DFT results

NbW₄(110) surface (C2/m, #12), 4.2 Å thick by r2SCAN -> surface formation energy 3.55 J/m2